Simulation summary

LAK on r2SCAN geometries gives a Zn atom (bonded to 4 O; 2.91 Å from the defect) at an O vacancy holding one H (charge +1; as H on metal; the missing O was bonded to 1 Ga and 3 Zn; nearest metals Ga at 1.8 Å, Zn at 2.1 Å, Zn at 2.3 Å, Zn at 2.8 Å and Zn at 2.9 Å) in non-crystalline InGaZnO<sub>4</sub> formed by cooling at 270 kelvin per picosecond (remark: such values missed their lab check; a learned potential made the glass) a C_Q (e²qQ/h) of ⁶⁷Zn of -22.2 MHz.